First-principles data

At the rVV10 level, Pd2PtSn (space group P4/mmm) (-4.5% biaxial strain in the (001) plane) shows a calculated band gap of 0.00 eV.
In the lab, Al2O3 (phase not stated) shows a band gap of 8.8 eV (direct). At the r²SCAN+SOC level, aluminium oxide (Al2O3) (space group No. 194) shows a calculated band gap of 5.23 eV.
According to HSE06, Zr2VRh (space group No. 123) has a volume of 17.6 Å³ per atom.
According to PBEsol, CuGaS2 (space group Cc) (remark: doubtful: it relaxed to a cell whose proportions differ from the given one's by over 8%) has a shear modulus (Hill average) of 38.07 GPa, a Young's modulus (Hill average) of 99.77 GPa, a Poisson's ratio (Hill average) of 0.310, a longitudinal speed of sound in a polycrystal of 5.559 km/s and a transverse speed of sound in a polycrystal of 2.915 km/s.
At the LDA level, LaCN2Cl (space group No. 11) shows a calculated smallest direct gap of 3.807 eV.
At the r2SCAN level, MgAg2SiSe4 (space group No. 121) shows a volume of 23.0 Å³ per atom.
At the PBEsol on HSE06 bands + spin-orbit coupling level, LiZrRuAs (space group No. 216) shows an electron mobility at 300 K (mean over directions) of 134.3 cm²/(V s) and a hole mobility at 300 K (mean over directions) of 95.76 cm²/(V s).
According to HSE06, BaCa2LaNi (space group No. 123) has a density of states within about 0.2 eV of the Fermi level of 0.665 states/eV per atom.
At the PBEsol level, Ni5Al (space group No. 65) (under uniaxial strain of -4.5% in the [001] direction) shows a magnetic moment of 0.21 μB per atom.
According to r2SCAN, HfNbO4 (space group No. 119) (pressurized to 16 GPa) has a lattice constant a of 3.988 Å, a lattice constant c of 9.167 Å, a density of 7.641 g/cm³, a mean distance to the nearest neighbour of 2.006 Å, a shortest distance from Hf to its first shell of neighbours of 2.010 Å and a longest distance from Hf to its first shell of neighbours of 2.120 Å.
According to vdW-DF-C09, H6O2ICl (space group No. 160) (remark: doubtful: it relaxed to a cell whose proportions differ from the given one's by over 8%) has a formation energy of -0.96 eV per atom.
At the r²SCAN-L level, MoVAl6 (space group No. 123) shows a density of states within about 0.2 eV of the Fermi level of 0.489 states/eV per atom.